Calculated properties

crystal; symmetry; method; result
ThAgCsTe3; Cmcm, No. 63; r²SCAN+rVV10; "hull distance 0.0 meV/atom; E_coh 4.18 eV per atom; crystal density 6.44 g/cc; formation energy per atom including spin-orbit coupling -1.209 eV per atom"
Ni3O5H4; P-3m1, No. 164; r²SCAN+U+rVV10; formation energy per atom -1.16 eV per atom
TlAmBr3; Cmcm; HSE06 hybrid DFT; theoretical minimum direct energy gap 1.66 eV
VIr3Al2; P4/mmm; r2SCAN meta-GGA; "average QTAIM charge of V 1.29 e; average QTAIM charge of Ir -1.95 e; average QTAIM charge of Al 2.28 e"
CsPaPuO6; Imma; r2SCAN meta-GGA; crystal density 6.66 g/cc
Cs7TaAs4; Pmn21; r²SCAN+rVV10; "shortest Ta–As bond length 2.48 angstrom; shortest Cs–As bond length 3.42 angstrom; shortest Cs–Cs bond length 3.61 angstrom"
Sn2Ru2YLa; Cm, No. 8; r2SCAN meta-GGA; Fermi-level density of states g(E_F) in the presence of SOC 0.32 per eV per atom
HfZrCo; Fmmm; r2SCAN meta-GGA; mean Co spin magnetic moment including the spin polarization it induces 0.57 Bohr magnetons